First-principles data

Within GGA-PBEsol, a (0 1 0) slab of AlAsGaSb [Cm, #8] (film 5.3 angstroms in thickness) is found to have a surface energy per unit area of 0.29 J/m².

Within HSE, a Zr dopant on a W site in CoRhW$_2$ [I4/mmm, #139] (1 of 16 replaced) is found to have a near-Fermi-level density of states (DOS, window half-width ≈ 0.4 eV) of 0.449 states/eV per atom.

The (110) surface of Zr2ZnIn [Pmmm] (9.9 Å film) was studied in r²SCAN, where its surface energy per unit area equals 1.50 J/m².

A (0 0 1) slab of La$_2$Rh$_2$Zn [C2/c, #15] (film 11.5 angstroms in thickness) was studied in rVV10 (remark: doubtful: it includes the strain energy of another functional's geometry), where its surface energy per unit area equals 1.45 J/m².

A nanosheet of MoSe$_8$Ti$_2$Zr [C2/m, #12] (layer count 2) was studied in PBEsol+DMFT, where its highest long-lived on-site d-electron moment in the paramagnetic (PM) phase equals 1.242 μB and its maximum instantaneous local moment of a d shell equals 2.123 μB.

Within HSE12s, a Sb dopant on a Nb site (8-fold site) in Nb$_5$Si$_3$ (pentaniobium trisilicide) [P6$_3$/mcm, #193] (1 of 20 replaced) is found to have a near-Fermi-level density of states (DOS, window half-width ≈ 0.4 eV) of 0.537 states/eV per atom.

A neutral Al-on-Cu antisite in Ba2PdCuAl6 [R-3m] (40-atom cell) was studied in LDA, where its near-Fermi-level density of states (DOS, window half-width ≈ 0.4 eV) equals 0.323 states/eV per atom.

Cs2CuBrCl6 [I4/mmm] was studied in r²SCAN, where its unit cell dimension a equals 7.614 Å and its unit cell dimension c equals 10.65 Å.

CaAuBiSe3 [P21/m] was studied in HSEsol, where its computed smallest valence-to-conduction band gap at the same k-point equals 0.585 eV.

A (10$\bar{1}$0) slab of MgS$_3$Sr$_2$ [P$\bar{3}$m1, #164] (film 7.0 angstroms in thickness) was studied in HSE, where its computed smallest valence-to-conduction band gap at the same k-point equals 3.202 eV.

The (110) surface of PdCuZnAl [F-43m] (10.6 Å film) was studied in GGA-PBEsol, where its vacuum work function equals 4.84 eV.

A neutral Ti monovacancy (6-fold site) in AlBaO$_6$Ti$_2$ [Cm, #8] (supercell of 30 atoms) was studied in r²SCAN (remark: doubtful: the cell, or its vacuum, may be too small for this result), where its average outward displacement of the defect's nearest neighbors equals 0.279 Å.

Within r²SCAN, a Ga dopant on a Sn site (site 2 of 2) in Pd$_{12}$Sn$_3$Ti [P4/mmm, #123] (1 of 6 replaced) is found to have a near-Fermi-level density of states (DOS, window half-width ≈ 0.4 eV) of 0.337 states/eV per atom.

Within LDA, a Cl dopant on a S site (site 2 of 10) in CuInS$_5$Zn$_3$ [P1, #1] (doped with 5% chlorine) (remark: doubtful: the moment doesn't fit the electron count, so bands are partly filled on this k-mesh) is found to have a net spin magnetisation per cell of 0.750 μB and a maximum local spin moment of 0.369 μB.

An Ir dopant on a Cd site in stannite CdCu$_2$SiTe$_4$ [I$\bar{4}$2m, #121] (1 of 4 replaced) was studied in r²SCAN+rVV10 (remark: doubtful: it includes the strain energy of another functional's geometry), where its energy of substitution equals 2.27 eV.

A (1 0 0) slab of Co$_4$Ni$_2$Ru [I4mm, #107] (film 6.3 angstroms in thickness) was studied in rVV10 (remark: doubtful: the cells may differ in a second way, such as a distortion that only some of them made, so their differences needn't come from the stated change), where its net magnetic moment μ equals 1.17 μ_B/atom.